Calculations on BrClCu2I2O4Sr4 (Amm2, No. 38) with BEEF-vdW (remark: doubtful: it includes the strain energy of another functional's geometry) yield an energy of mixing from Sr2CuO2ClI and Sr2CuO2BrI in the I4mm structure of 0.620 meV/atom.